DFT results

Formula & Space group & Functional & DMC cohesive energy [eV/atom] & measured \\
\hline
orthorhombic sulfurous anhydride (SO2) & Aea2 & diffusion Monte Carlo on cohesion (with LDA's fixed nodes) & 3.76 & - \\
tetragonal aluminium thiophosphate (AlPS4) & P-42c & diffusion Monte Carlo on cohesion (with LDA's fixed nodes) & 3.80 & - \\
tetragonal CsClF2 & I4/mcm & diffusion Monte Carlo on cohesion (with LDA's fixed nodes) & 2.69 & - \\
monoclinic Mg3AlN3 & P2/m & diffusion Monte Carlo on cohesion (with LDA's fixed nodes) & 4.32 & - \\
clinocervantite (antimony dioxide) & - & diffusion Monte Carlo on cohesion (with LDA's fixed nodes) & 4.31 & SbO2 (phase not stated): cohesive energy 4.1853 eV per atom (0 K) \\
trigonal ZrTe3I2O18 & P-3 & diffusion Monte Carlo on cohesion (with LDA's fixed nodes) & 3.40 & - \\
rhombohedral ordered LiI0.5Br0.5 & R-3m & diffusion Monte Carlo on cohesion (with LDA's fixed nodes) & 3.08 & - \\
rhombohedral potassium bromate (KBrO3) & R3m & diffusion Monte Carlo on cohesion (with LDA's fixed nodes) & 2.71 & - \\
trigonal CaBe2AsP & P3m1 & diffusion Monte Carlo on cohesion (with LDA's fixed nodes) & 3.70 & - \\
monoclinic NaClF2 & C2/m & diffusion Monte Carlo on cohesion (with LDA's fixed nodes) & 2.67 & - \\
YBeScO4 & Pnma & diffusion Monte Carlo on cohesion (with LDA's fixed nodes) & 6.94 & - \\
orthorhombic LiAlB14 & Imma & diffusion Monte Carlo on cohesion (with LDA's fixed nodes) & 5.77 & - \\
KHI2 & I4/mcm & diffusion Monte Carlo on cohesion (with LDA's fixed nodes) & 2.31 & - \\
orthorhombic SrCaSi & Pnma & diffusion Monte Carlo on cohesion (with LDA's fixed nodes) & 3.20 & - \\
antiperovskite Mg3AsN & Pm-3m & diffusion Monte Carlo on cohesion (with LDA's fixed nodes) & 3.31 & - \\
Ca3PN & Pnma & diffusion Monte Carlo on cohesion (with LDA's fixed nodes) & 3.93 & - \\
hexagonal triberyllium dinitride & - & diffusion Monte Carlo on cohesion (with LDA's fixed nodes) & 5.17 & - \\
berlinite (aluminium orthophosphate) & - & diffusion Monte Carlo on cohesion (with LDA's fixed nodes) & 5.96 & - \\
LiBeP & P4/nmm & diffusion Monte Carlo on cohesion (with LDA's fixed nodes) & 3.40 & - \\
monoclinic zirconium triselenide (ZrSe3) & P2_1/m & diffusion Monte Carlo on cohesion (with LDA's fixed nodes) & 4.69 & - \\
orthorhombic Na2MgCl4 & Pbam & diffusion Monte Carlo on cohesion (with LDA's fixed nodes) & 3.46 & - \\
orthorhombic tellurium(IV) oxide (TeO2) & Ama2 & diffusion Monte Carlo on cohesion (with LDA's fixed nodes) & 3.42 & TeO2 (P41212): cohesive energy 241.8 kcal/mol \\
BaAl2O(BO3)2 & R32 & diffusion Monte Carlo on cohesion (with LDA's fixed nodes) & 6.45 & - \\
perovskite yttrium orthoscandate & - & diffusion Monte Carlo on cohesion (with LDA's fixed nodes) & 7.26 & - \\
tetragonal ordered BeSe0.5S0.5 & P-4m2 & diffusion Monte Carlo on cohesion (with LDA's fixed nodes) & 4.16 & - \\
rhombohedral Ca2NI & R-3m & diffusion Monte Carlo on cohesion (with LDA's fixed nodes) & 3.80 & - \\
CsK2P & Fm-3m & diffusion Monte Carlo on cohesion (with LDA's fixed nodes) & 1.79 & - \\
cubic magnesium dihydride (MgH2) & Pn-3m & diffusion Monte Carlo on cohesion (with LDA's fixed nodes) & 2.20 & MgH2 (P42/mnm): cohesive energy 2.27 eV per atom \\
rhombohedral Be10Al2C5N2 & R3m & diffusion Monte Carlo on cohesion (with LDA's fixed nodes) & 5.20 & - \\
cristobalite-type BAsO4 & I-4 & diffusion Monte Carlo on cohesion (with LDA's fixed nodes) & 5.26 & - \\
rhombohedral Y7ScO12 & R-3 & diffusion Monte Carlo on cohesion (with LDA's fixed nodes) & 7.31 & - \\
tetragonal CaBr2F8 & P4/mcc & diffusion Monte Carlo on cohesion (with LDA's fixed nodes) & 2.66 & - \\